We ran r2SCAN meta-GGA on the bcc W(110) / D022 Al3Ti(112) junction (listed from the bottom up, matched at 12:3 surface cells, strained by up to 1.1%, close-packed rows parallel) (remark: this method missed its lab check; an idealized interface; it has moments that may be an artifact) and found that its work of adhesion between lower tungsten and upper Al$_3$Ti is 4.44 J m-2. When the (110)-oriented fcc Cu/fcc Rh bimetallic interface (listed from the bottom up, matched at 9:8 surface cells, strained by up to 0.1%, each crystal's close-packed rows turned from the last one's by 19°) is calculated with RPBE (remark: the same calculation in r2SCAN missed its lab check; an idealized interface), the work of adhesion between the lower Cu and the upper Rh is 2.41 J m-2.